DFT results

At the HSE06 level, an O vacancy with added F near the interface of SiO2 on the polar faces of 4H-SiC (model 3) (0.8 Å into the amorphous SiO2 from interface 1, the Si face, (0001), of 4H-SiC against SiO2) (remark: one site in one model; the passivant doesn't stay bonded at the defect; this method missed its lab check) shows a C-13 Fermi contact hyperfine constant A<sub>iso</sub> of the most spin-polarized atom, charge state 0 of 91.6 MHz.